DFT results

Calculations on the Al0.5Ga0.5As/GaAs(001) heterojunction with HSE06 yield a valence band offset of Al0.5Ga0.5As with respect to GaAs of -0.25 eV and a conduction band offset of Al0.5Ga0.5As with respect to GaAs of 0.24 eV. Calculations on the interface of GaAs on Ge(001) with r2SCAN yield a valence band offset of GaAs with respect to Ge of -0.75 eV and a conduction band offset of GaAs with respect to Ge of -0.16 eV. With r2SCAN, we obtain for the Ge/Si(001) interface a valence band offset of Ge with respect to Si of 0.81 eV and a conduction band offset of Ge with respect to Si of 0.32 eV. Calculations on the interface of Ge on Si0.25Ge0.75(001) with HSE06 (remark: the alloy is an ordered stand-in) yield a valence band offset of Ge with respect to Si0.25Ge0.75 of 0.21 eV and a conduction band offset of Ge with respect to Si0.25Ge0.75 of 0.06 eV.